Crystal; Space group; Theory; Formation energy from the elements [eV atom⁻¹]
monoclinic Cl3H3S3TiZr2; Cm; rev-vdW-DF2; -1.4